DFT results

| Crystal | System | Functional | Single-axis r.m.s. vibration amplitude of thorium at 298 K calculated with the PBEsol functional [Å] |
|---|---|---|---|
| CsCl-type ThSe | element: Th | PBEsol, harmonic | 0.065 |